Compound; Symmetry; Case; Method; Density of states within about 0.4 eV of the Fermi energy [states/eV per atom]
PdAuAgIn; I-4m2; point defect Ni_Pd, 1 in every 8 substituted; HSE06; 0.303
TaCoSi; Pnma; point defect Co_Si^{×}, 24-atom simulation cell; r²SCAN+rVV10; 0.535